DFT results

aqueous-phase conversion of [Co(H₂O)₆]³⁺ to [Co(C₅H₇O₂)(H₂O)₄]²⁺ by uptake of C₅H₇O₂⁻ and loss of 2 H₂O, ligand, in any protonation state: acetylacetonate by PBE0-D3(BJ)/SMD//B3LYP-D4 with 12 explicit outer waters (remark: the same calculation in ωB97M-V/SMD missed its lab check; the method's mean absolute error on like measurements is 3.3 log units) => log stability constant (log₁₀ K) at 25 °C 19.7
wurtzite GaN (No. 186), Fe-for-Ga substitution complexed with a native N interstitial, charge +2, spin 2, about C1 symmetry, nucleus: Ga with 4 N at 1.94 to 1.97 Å, 3.26 Å from the atom with the most spin by DD-PBE0 on HSE06 geometries (remark: may be spin-contaminated; the sign means little, as η is near 1) => ⁶⁹Ga quadrupole coupling constant 7.16 MHz
adsorbed SiH₂I₂ → adsorbed SiHI₂ + adsorbed H on Co/Si-terminated CoSi(100) bearing 2.6 acac ligands per nm², 1.56 nm² cell, acac: acetylacetonate by r2SCAN+rVV10//rev-vdW-DF2 (remark: not checked against measurements; it may split as it lands; the slab's lower magnetic state isn't used) => reaction energy for separately adsorbed reactants and products -0.28 eV
pristine Ru(0001), band of the C-H stretch of CH bonded to two C and two Ru (one mode per cell) at the reacting site after the step RuCp2 → Ru(C5H5)* + C5H5*, A_cell = 1.0 nm² by GGA-PBEsol (remark: the product may have lower forms) => average bond length for the stretching mode 1.100 Å